Computed values

Task: estimate the r²SCAN result for orthorhombic Li5PuSe4 (Immm, #71).
Answer: electron density-of-states effective mass 12 m0, CB effective density of states at 300 K 1.1e+21 per cm³, energy offset of the next same-spin conduction band 0.00 eV, m_dh* 26 m0, effective DOS N_v (T = 300 K) 3.4e+21 per cm³ and energy separation to the next valence band of the same spin 0.03 eV

Task: estimate the r²SCAN result for monoclinic KYW2O8.
Answer: electron density-of-states effective mass 6.4 m0, CB effective density of states at 300 K 4.1e+20 per cm³, energy separation to the next conduction band 0.14 eV, m_h* 5.5 m0, m_dh* 9.9 m0 and effective DOS N_v (T = 300 K) 7.8e+20 per cm³

Task: estimate the r²SCAN+U result for cubic LiIn2CrF6 (Fm-3m, #225).
Answer: electron density-of-states effective mass 1.6 m0, CB effective density of states at 300 K 5.3e+19 per cm³, energy offset of the next same-spin conduction band 0.41 eV, energy separation to the opposite-spin conduction band minimum 0.74 eV, m_h* 1.6 m0 and m_dh* 2.2 m0

Q: What does r²SCAN+rVV10 give for hexagonal SnI2 (P63mc, #186)?
A: The electron density-of-states effective mass is 0.45 m0, the CB effective density of states at 300 K is 7.5e+18 per cm³, the energy separation to the next conduction band is 0.06 eV, the m_h* is 0.92 m0, the m_dh* is 1.0 m0 and the effective DOS N_v (T = 300 K) is 2.5e+19 per cm³.

Q: What does r²SCAN+rVV10 give for RbBeBr3 (C2/m)?
A: The electron density-of-states effective mass is 0.34 m0, the CB effective density of states at 300 K is 5e+18 per cm³, the energy separation to the next conduction band is 0.46 eV, the m_h* is 3.4 m0, the m_dh* is 7.6 m0 and the effective DOS N_v (T = 300 K) is 5.3e+20 per cm³.

Q: What does r²SCAN give for orthorhombic Ag2FeGeSe4 (Pmn21, #31)?
A: The electron density-of-states effective mass is 0.41 m0, the CB effective density of states at 300 K is 6.7e+18 per cm³, the energy offset of the next same-spin conduction band is 0.25 eV, the m_h* is 2.8 m0, the m_dh* is 5.0 m0 and the effective DOS N_v (T = 300 K) is 2.8e+20 per cm³.

Task: estimate the r²SCAN result for La2CuZrO6 (P21/m).
Answer: electron density-of-states effective mass 2.4 m0, CB effective density of states at 300 K 9.1e+19 per cm³, energy offset of the next same-spin conduction band 0.87 eV, m_h* 1.8 m0, m_dh* 2.5 m0 and effective DOS N_v (T = 300 K) 9.9e+19 per cm³

Q: What does r²SCAN give for trigonal KNaPtH6 (P312, #149)?
A: The electron density-of-states effective mass is 2.5 m0, the CB effective density of states at 300 K is 9.9e+19 per cm³, the energy separation to the next conduction band is 0.85 eV, the m_h* is 1.9 m0, the m_dh* is 2.7 m0 and the effective DOS N_v (T = 300 K) is 1.1e+20 per cm³.

Q: What does r²SCAN give for monoclinic Lu15ScO24 (C2, #5)?
A: The electron density-of-states effective mass is 0.46 m0, the CB effective density of states at 300 K is 7.7e+18 per cm³, the energy separation to the next conduction band is 0.63 eV, the m_h* is 3.8 m0, the m_dh* is 5.0 m0 and the effective DOS N_v (T = 300 K) is 2.8e+20 per cm³.

Experimentally, CdSe (P63mc) has a hole mass of 0.6 m_e.
Q: What does r²SCAN+rVV10 give for wurtzite CdSe?
A: The electron density-of-states effective mass is 0.10 m0, the CB effective density of states at 300 K is 8e+17 per cm³, the energy separation to the next conduction band is 1.45 eV, the m_h* is 1.1 m0, the m_dh* is 1.7 m0 and the effective DOS N_v (T = 300 K) is 5.5e+19 per cm³.

Task: estimate the r²SCAN+U result for Fe2TiO4 (P21).
Answer: electron density-of-states effective mass 14 m0, CB effective density of states at 300 K 1.4e+21 per cm³, energy offset of the next same-spin conduction band 0.00 eV, m_dh* 29 m0, effective DOS N_v (T = 300 K) 4e+21 per cm³ and energy separation to the next valence band of the same spin 0.00 eV

Q: What does r²SCAN give for monoclinic SrPdIO6 (C2, #5)?
A: The electron density-of-states effective mass is 8.7 m0, the CB effective density of states at 300 K is 6.4e+20 per cm³, the energy offset of the next same-spin conduction band is 0.16 eV, the m_h* is 25 m0, the m_dh* is 16 m0 and the effective DOS N_v (T = 300 K) is 1.5e+21 per cm³.